Computed values

* F at the Σ11 (113) symmetric tilt boundary about [1-10] in fcc Rh, substitutional at Rh site, 2.78 solute atoms/nm²: PBEsol + Landauer transport (remark: the same calculation in r2SCAN missed its lab check on pure metals' clean boundaries) impurity-induced excess boundary resistance (resistance × area) 0.133 fΩ m², resistance-area product 0.334 fΩ m², electron reflection coefficient R (mean) 43.9 %, G/A (Landauer) 1.315 ×10¹⁵ S/m²
* gaseous Ni(CO)3(NH3), name: amminetricarbonylnickel: ωB97X-D3(BJ) charge on the Ni atom from Hirshfeld population analysis (HPA) -0.07 e, Hirshfeld group charge per coordinated carbonyl -0.06 e, stockholder (Hirshfeld) charge on the ammine group 0.24 e
* non-crystalline In-Zn oxide of metal composition In:Zn = 5:1, O atom (bonded to 3 In; to 4 In without the defect; 1.83 Å from the defect) at an O vacancy (charge +2; the missing O was bonded to 4 In; nearest metals In at 2.1 Å, In at 2.2 Å, In at 2.3 Å, In at 2.3 Å and In at 3.4 Å): r2SCAN (remark: such values missed their lab check; a learned potential made the glass; includes a lasting rearrangement of the glass) NQCC C_Q for ¹⁷O 4.65 MHz, quadrupole asymmetry parameter η 0.15
* CH2CHCHCCH2_ad → CH2CCHCCH2_ad + H_ad on PtSi (011) (Si-terminated, axes b < a < c): optB88-vdW//rev-vdW-DF2 (remark: not checked against measurements) Δ_rE for separately adsorbed species 0.59 eV
* S-adsorbed Al(111) (θ = 1.2 S/nm², initially adsorbate-free surface), reaction 1/2 S2(g) → S(surface), 0.83 nm² slab cell: RPBE//r2SCAN+rVV10 (remark: r2SCAN+rVV10 missed its lab check) ΔE_r averaged over coverage from 0 to this value -2.20 eV
* adsorbate-free TiN(100) paired with non-crystalline SiO2 bearing 4.1 OH per square nanometre, initial uptake of tricarbonyl(cycloheptatriene)molybdenum after the inhibitor butylphosphonic acid (100 Pa; a full layer wherever it stays), P_prec = 10 Pa: transition-state theory on r2SCAN+rVV10 (no better than guessing on published processes) (remark: this method missed its lab check on sticking probabilities; first steps on ideal surfaces, not a film's selectivity; one patch of a glass that a learned potential made; the slab has a lower form; this approach missed its lab check on selectivity; uptake on SiO2 is rough; uptake on TiN(100) is rough) log₁₀ of the uptake-rate ratio of TiN(100) to SiO2 at 150 °C -87.6, log₁₀ of the uptake-rate ratio of TiN(100) to SiO2 at 250 °C -71.5, log₁₀ of the uptake-rate ratio of TiN(100) to SiO2 at 350 °C -60.5
* F on O's site in amorphous In-Ga-Zn oxide (In:Ga:Zn = 3:1:1), at an O site originally bonded to In at 2.12 Å, In at 2.24 Å, In at 2.34 Å, In at 2.37 Å: HISS (remark: a learned potential made the glass; not checked against measurements; one site in one model; the ion has left its site, so it's more like an interstitial near a neutral vacancy; a lower form of another sort isn't counted) trap depth E_c − E_t (+/-) -0.85 eV
* gas-phase dissociative electron attachment e⁻ + AlH(SiMe3) → Al(SiMe3)⁻ + H: ωB97M-V//ωB97X-D3(BJ) (remark: not checked against measurements) reaction threshold energy from thermochemistry at 0 K 1.76 eV